{"compound": "slab model of the orthorhombic Pca21 ZrO2 (011) surface (free-standing, 6 cation layers)", "system": "polar axis c, with 1 × (OH⁻ added on the positive face and H⁺ added on the negative face) per 38 Å² cell", "method": "r2SCAN+rVV10", "remark": "not checked against measurements; sensitive to the arrangement of H", "electron potential energy in vacuum outside the positive polar surface minus that outside the negative one [eV]": 1.02}
{"compound": "slab model of the orthorhombic Pca21 Hf0.5Zr0.5O2 (101) surface (free-standing, 8 cation layers)", "system": "polar axis c, Hf and Zr in alternate planes, with 2 × (F⁻ added on the positive face and O replaced by F on the negative face) per 37 Å² cell", "method": "r2SCAN+rVV10", "remark": "not checked against measurements; it may have no barrier to the lower form; only metastable", "electron potential energy in vacuum outside the positive polar surface minus that outside the negative one [eV]": -1.15, "change in ionization potential relative to the bare film (from the bulk VBM, averaged over both surfaces) [eV]": 0.06}
{"compound": "slab model of the orthorhombic Pca21 HfO2 (111) surface (free-standing, 5 cation layers)", "system": "polar axis c, with 1 NH3 taken up on each face per 45 Å² cell", "method": "PBEsol on r2SCAN+rVV10 geometries", "remark": "not checked against measurements; sensitive to the arrangement of H", "electron potential energy in vacuum outside the positive polar surface minus that outside the negative one [eV]": -1.77}
{"compound": "(0001) slab in vacuum with 6 cation layers cleaved from bulk wurtzite AlN (space group P6_3mc)", "system": "2×2 cell, with 3 × (Cl⁻ added on the positive face and H⁺ added on the negative face) per 33 Å² cell", "method": "LDA on r2SCAN+rVV10 geometries", "remark": "not checked against measurements; sensitive to the arrangement of H", "electron potential energy in vacuum outside the positive polar surface minus that outside the negative one [eV]": 4.28}